Simulation summary

BiSbSe4Sn (space group R3m) by WC → D(E) averaged from about 0.2 eV below to about 0.2 eV above EF 0.356 states/eV per atom
AlGaLa2Se6 (space group P4/mmm) by AM05 → D(E) averaged from about 0.2 eV below to about 0.2 eV above EF 0.256 states/eV per atom